First-principles data

Compound & Symmetry & Case & Theory & Remark & Result \\
\hline
beta-Ga2O3 & C2/m & Cr on Ga's site, charge 0, spin 3/2, on the Ga site with 6 O at a mean 2.00 Å, about Cs symmetry, nucleus: Cr with 6 O at 1.96 to 2.04 Å, part of the defect and with the most spin & HSE06 & not checked against measurements; the sign means little, as η is near 1 & quadrupole coupling eQVzz/h of ⁵³Cr 4.53 MHz; field-gradient asymmetry η 1 \\
4-layer MoS2 with AbA BcB CaC AbA stacking & - & stacking read from the bottom up, capitals denote anions, doped in a symmetric double-gate geometry, carrier temperature 300 K, ions clamped, steps taken as upper minus lower vacuum after extrapolating each to halfway between the outermost atomic planes & rev-vdW-DF2 & the same calculation in r2SCAN+rVV10 missed its lab check & electrostatic potential step with 3×10¹³ electrons per cm² -34.3 mV \\
amorphous phase of InGaZnO4 (270 K/ps quench) & - & O atom (bonded to 1 Ga and 2 Zn at 1.79 to 1.96 Å), quenched sample no. 7, free of defects & HSE06 on r²SCAN geometries & such values missed their lab check; a learned potential made the glass & quadrupole coupling C_Q of ¹⁷O 5.73 MHz \\
bare W(110) & - & surface W atom (bonded to 10 W, and to C and F of the adsorbate; 0.2 Å above the adsorbate-free surface's top heavy atom; one of 2 alike) beside reacted hexafluorobutadiene (split into 3 × F (on W) and C4F3 (on W)), coverage 0.88 per nm² & r²SCAN+rVV10 & other products may be lower & shortest bond length W-W 2.68 Å; longest bond length W-W 3.30 Å; bond length W-C (to the adsorbate) 2.15 Å; bond length W-F (to the adsorbate) 2.16 Å \\
pristine wurtzite ZnO(10-10) & - & etch step CH2F2(g) → CH2F (on 1 O and 1 Zn) + F (on 1 Zn) (CH2F2 breaking its C-F bond), lateral cell size: 1.34 nm² & rev-vdW-DF2//r²SCAN+rVV10 & not checked against measurements & activation barrier (from the adsorbed state) 1.35 eV; transition-state energy (relative to the separated reactants) 0.84 eV; reverse barrier 2.22 eV \\
dissociation of adsorbed SiI3CH2CHCH2 into adsorbed SiI2CH2CHCH2 and I on the Ni/Si-terminated NiSi(111) surface & - & - & optB88-vdW//rev-vdW-DF2 & not checked against measurements & reaction energy (each species adsorbed separately) -1.64 eV \\
Sn in place of one Si atom 0.6 Å below the Ni-terminated δ-Ni2Si(100) surface & - & axes b < a < c, Sn relaxes off the site & rev-vdW-DF2 & - & height of Sn above the clean surface's top atoms 0.28 Å; displacement of Sn from the lattice site 0.90 Å; distance from Sn to the nearest Ni 2.48 Å; Bader charge of Sn 0.35 e; largest displacement of a host atom 0.20 Å \\
TiC & Fm-3m & neutral missing carbon atom (VC), C chemical potential set to that of the pure element & r²SCAN+rVV10 on rescaled r²SCAN geometries & not checked against measurements & defect formation energy 0.9 eV \\
β-Ga2O3 (C2/m) with H on 1.67% of the O sites (9.5×10²⁰ cm⁻³) & - & periodic array of neutral dopants, site beside 3 Ga (1 of them tetrahedral), at the undoped r2SCAN lattice, site symmetry m, no spin-orbit coupling & HSE06 on r²SCAN geometries & this method missed its lab check; another form is close in energy, and other methods may prefer it & optical effective mass along a (undoped host with as many electrons in rigid bands) 0.424 m_e; optical effective mass along b (undoped host with as many electrons in rigid bands) 0.410 m_e; optical effective mass normal to a and b (undoped host with as many electrons in rigid bands) 0.405 m_e \\
vacancy-compensated Y-doped Pca2₁ ZrO2 (Y on 12.5% of cation sites, vacancies on 3.12% of O sites) with the dopants filling adjacent cation planes normal to b in turn & - & no applied stress or strain, modeled with a Zr28Y4O62 cell & r²SCAN+rVV10 & the polar phase is strongly distorted & mean static permittivity (at fixed strain) 27.9; mean optical permittivity 4.87; static permittivity along the long axis a (at fixed strain) 22.3; static permittivity along b (at fixed strain) 27.3; static permittivity along the polar axis c (at fixed strain) 34.1 \\
Al & Fm-3m & [210] tensile deformation with full transverse and shear relaxation & RPBE & - & true tensile stress (at 15% tensile strain) 5.01 GPa; true tensile stress (at 16.2% tensile strain) 4.93 GPa; true tensile stress (at 17.5% tensile strain) 4.75 GPa \\
gas-phase dissociative electron attachment e⁻ + Si(CH2Ph)F3 → Si(CH2Ph)F2⁻ + F & - & - & B2GP-PLYP-D3(BJ)//ωB97X-D3(BJ) & not checked against measurements & thermochemical threshold energy at 0 K 5.09 eV \\
GaN & P63mc & ordered alloy with Fe on 1 of 8 Ga sites, wurtzite structure, neutral Ga7FeN8 cell of symmetry P3m1, in tension along [0001], other stresses relaxed & r2SCAN & - & transverse strain (perpendicular to the load and to [2-1-10], at 13.9% tensile strain) -1.6 %; transverse strain (perpendicular to the load and to [2-1-10], at 15% tensile strain) -1.5 %; transverse strain (perpendicular to the load and to [2-1-10], at 15.6% tensile strain) -1.5 %; transverse strain (perpendicular to the load and to [2-1-10], at 16.2% tensile strain) -1.4 %; transverse strain (perpendicular to the load and to [2-1-10], at 17.5% tensile strain) -1.2 % \\
GaAs & - & nitrogen in an interstitial position (N_i), -1 charge state, 1 × 10²⁰ defects per cm³, at 300 K within the relaxation time approximation, excluding scattering by free carriers & PBEsol (partly with r²SCAN force constants) + T-matrix and Boltzmann transport & the same calculation in r2SCAN missed its lab check on dopants that give free carriers; the defect's scattering is probably a little low; from a small supercell, whose images affect the defect strongly; rough, as it relaxed to another structure than r2SCAN's; that move may be an artifact of one k-point; rough, as its distortion may be an artifact of one k-point & phonon frequency (below which 50% of the heat is carried) 1.6 THz; phonon mean free path (below which 50% of the heat is carried) 80 nm \\
cobalt–zirconium neutral-atom pair in isolation & - & μ < 0 if Zr is δ−, lowest-energy electronic solution found & scalar-relativistic r²SCAN & - & dipole moment (0.6 Å apart) 1.19 D; dipole moment (0.7 Å apart) 1.83 D; dipole moment (0.8 Å apart) 2.49 D; dipole moment (0.9 Å apart) 2.85 D; dipole moment (1 Å apart) 2.86 D; dipole moment (1.1 Å apart) 2.68 D \\
H2O* → OH* + H* on O-precovered, Si-terminated tetragonal MoSi2(112) (7.3 O/nm²) & - & periodic surface cell of 1.24 square nanometres & optB88-vdW//rev-vdW-DF2 & the same calculation in rev-vdW-DF2 missed its lab check on clean surfaces' barriers; the surface itself rearranges; the layer rearranges into a lower form than its reference; the layer has a lower arrangement that the search missed; the barrier may be too high, as the path starts above the reactants' lowest state; counts from the reactant's rearranged layer; the top may be too high, as its layer is in a higher form than the reactant's; may include a further rebuilding of the surface & activation barrier from the adsorbed reactant 0.77 eV; reverse activation barrier from the separately adsorbed products 2.02 eV \\
wurtzite-type AlN with magnesium substituted on 8.33% and germanium on 8.33% of the cation sites & - & fully relaxed, single Al40Mg4Ge4N48 SQS, single domain & HSE06 & the same calculation in r2SCAN+rVV10 missed its lab check & piezoelectric constant d33 5.4 pm/V; piezoelectric constant d31 -2.2 pm/V; piezoelectric constant d15 -2.9 pm/V; piezoelectric constant d33,f of a clamped film (along c) 4.13 pm/V \\
Ti diffusion along the (10-11)[1-210] symmetric tilt grain boundary in hcp Ru & - & - & PBEsol & the same calculation in r2SCAN missed its lab check & energy of the substitutional Ti above the most stable state of Ti there 0.00 eV; energy of the pair of substitutional Ti and a vacancy on Ru sites above the most stable state of Ti there 2.11 eV \\
aqueous-phase deprotonation [Mn(HO2)(H2O)5]²⁺ → [Mn(O2)(H2O)4]⁺ + H⁺ + H2O & - & ligand, in any protonation state: peroxide & r²SCAN-D4/SMD//B3LYP-D4 with no outer waters and a literature proton hydration energy & the same calculation in ωB97M-V/SMD missed its lab check; the method's mean absolute error on like measurements is 4.0 log units; spin-contaminated & pKa at 25 °C -3.0 \\
Si2N2O & Cmc21 & oxygen–vacancy defect pair (ON–VSi), defect charge of +1 & r2SCAN & such values missed their lab check; the frozen core may make Si's shifts 10 to 20% too large & initial-state Si 2p binding-energy shift from the perfect crystal (one atom 3.4 Å from the defect's centre) 1.25 eV \\
the gas-phase dissociation TiF3(OH)⁺ → TiF3⁺ + OH & - & - & ωB97M-V//ωB97X-D3(BJ) & not checked against measurements & dissociation energy at 0 K 1.84 eV \\
the reaction RhCl(PF3)2* → Rh(PF3)2* + Cl* on Rh(111) precovered with 5.1 H per nm² & - & 1.57 nm² cell & rev-vdW-DF2 & - & Rh-Cl distance in the transition state (breaking bond) 3.00 Å; magnitude of the transition state's imaginary frequency (rigid slab) 6 cm-1; net Bader charge on the adsorbate in the transition state -0.34 e; zero-point correction to the forward barrier 0.00 eV \\
gas-phase dissociative electron attachment e⁻ + EtSH → CH3CH2S + H⁻ & - & parent molecule: ethanethiol & r²SCAN-D4//ωB97X-D3(BJ) & not checked against measurements & thermochemical threshold energy at 0 K 2.88 eV \\
Cr on W's site beside O on Se's site in free-standing monolayer 2H-WSe2 & - & - & HSE06 & such values missed their lab check & transition level above valence band (0/-1) 1.30 eV; transition level below conduction band (0/-1) 0.78 eV; transition level relative to the vacuum level (0/-1) -4.18 eV; transition level above valence band (-1/-2) 2.46 eV; transition level below conduction band (-1/-2) -0.38 eV; transition level relative to the vacuum level (-1/-2) -3.01 eV \\